formula	space group	system	theory	remark	result	experiment
Ca3Ru(CN)4	R3m	-	r2SCAN+rVV10	without LO-TO splitting	highest optical phonon frequency at Γ 1878 cm⁻¹	-
BeO	Pnma	-	r2SCAN	-	formation enthalpy -2.91 eV per atom	BeO (wurtzite, P63mc): formation enthalpy -609.6 kJ/mol, or -3.159 eV/atom (298 K)
anatase-type ZrO2	-	-	r2SCAN	-	density 4.75 g/cm^3; energy above the lowest-energy combination of other phases 48 meV/atom; E_coh per atom 7.48 eV per atom	ZrO2 (phase not stated): density 6.1 g/cm³ (ceramic, hot isostatically pressed), cohesive energy 7.7 eV per atom (heat of atomization, solid oxide)
LiSr(CO3)F	P-6	-	r2SCAN+rVV10	-	density 3.56 g/cm^3; energy above the lowest-energy combination of other phases 56 meV/atom; E_coh per atom 5.61 eV per atom	-
WO3	P21/c	-	r2SCAN+rVV10	-	net magnetization 0.00 Bohr magnetons per atom	-
Cu5SnSb3	Imm2	-	LDA	-	net magnetization 0.00 Bohr magnetons per atom	-
Zr3SiN	Cmcm	-	r2SCAN	-	volume per atom 16.6 Å³/atom	-
SbPO4	P21/m	-	r2SCAN, of the electrons alone	-	birefringence 0.165; refractive index 1.872	-
Li3BiBr3Cl3	P31m	-	r2SCAN	-	optical dielectric constant 3.23; frequency of the softest optical mode at the Brillouin-zone center 46 cm⁻¹; highest phonon frequency at Γ with the non-analytical term correction 382 cm⁻¹; average frequency of the IR-active modes 129 cm⁻¹	-
YCo2Ge2	I4/mmm	-	r2SCAN	-	volume per atom 15.8 Å³/atom	-
2H-NaTaS2	-	-	r2SCAN, of the electrons alone, at long wavelengths	-	birefringence 1.230	-
Cu2PdWTe4	P-42m	-	r2SCAN	-	theoretical band gap E_g 0.55 eV	-
4H-SnSe2	-	-	a calculation of effective masses (r2SCAN on HSE06+D3's structure, without spin-orbit coupling)	-	energy separation between the VBM and the opposite-spin valence band edge 0.00 eV	-
Sr2Ca2SbBr5	Immm	-	r2SCAN+rVV10 with independent particles and HSE06's gap, where absorption reaches 1 per μm	-	photon energy at which the absorption coefficient reaches 1 μm⁻¹ 2.12 eV	-
GaCr3S6	R3	-	r2SCAN	-	conduction-band effective mass 1.26 mₑ	-
CsCl-type CaPd	Pm-3m	-	PBEsol with the coupling to phonons	-	Sommerfeld coefficient 1.94 mJ/(mol K²)	-
RbCdVSe4	I-4	-	r2SCAN+rVV10	-	density 4.57 g/cm^3; energy above the lowest-energy combination of other phases 62 meV/atom; E_coh per atom 3.43 eV per atom	-
BaSnGeH	P4/nmm	-	r2SCAN+rVV10, from the optical spectrum	-	intraband plasma energy ħω_p 4.78 eV	-
NbMo5	P-3m1	wavelength: 633, thickness: 10	r2SCAN	-	lowest principal plasma energy 7.97 eV; intermediate principal plasma energy normalized to the largest 0.99; R at 633 nm 59 %; −ε_1/ε_2 at 633 nm 0.02; color coordinate L* 82; a* (redness/greenness) -1	-
LiBTe2	I-42d	-	r2SCAN, of the electrons alone, at long wavelengths	-	birefringence 0.014; refractive index 2.690	-
PtAu2	I4/mmm	-	anisotropic Eliashberg theory in r2SCAN	-	Tc within anisotropic Migdal-Eliashberg theory at the r2SCAN level 0.0 K	-
Cu5WPS8	P-4m2	-	HSE06	-	theoretical band gap E_g 1.84 eV	-
Dy2MgO2Cl4	P-3m1	-	r2SCAN+rVV10	-	formation enthalpy -3.10 eV per atom	-
ZrNI	Cc	-	r2SCAN+rVV10	-	net magnetization 0.00 Bohr magnetons per atom	-